Simulation summary

Formula  Symmetry  System  Functional  Remark  Result
two-layer pseudowollastonite (CaSiO₃)  C2/c, No. 15  -  Meep, on r2SCAN with the gap of HSE06  -  efficiency of a flat lens's zone at 365 nm 25.4 %
GaNbO4  C2/m  -  Meep, on r2SCAN with the gap of HSE06  -  efficiency of a flat lens's zone at 365 nm 64.5 %
bridgmanite (MgSiO3)  Pnma  -  Meep, on r2SCAN with the gap of HSE06  -  efficiency of a flat lens's zone at 365 nm 33.3 %
YPb₂SbO₆  C2/c, No. 15  -  Meep, on r2SCAN+rVV10 with the gap of HSE06  -  efficiency of a flat lens's zone at 365 nm 85.1 %
Nb₃LaSr₃O₁₂  R3, No. 146  -  Meep, on r2SCAN with the gap of HSE06  -  efficiency of a flat lens's zone at 365 nm 73.9 %
Be₂MgAs₂  P3̄m1, No. 164  gap: own, wavelength: 365, pitch: 164, height: 292  Meep, on r2SCAN  -  efficiency of a flat lens's zone at 365 nm 18.9 %
HfCaN₂  R3̄m, No. 166  gap: HSE06, wavelength: 365, pitch: 164, height: 292  an index that was given by hand  with an index that was given by hand  efficiency of a flat lens's zone at 365 nm 13 %; film's refractive index n at 365 nm 3.20; film's extinction coefficient k at 365 nm 0.80
rock-salt AlN  -  -  Meep, on r2SCAN with the gap of HSE06  -  efficiency of a flat lens's zone at 365 nm 69.2 %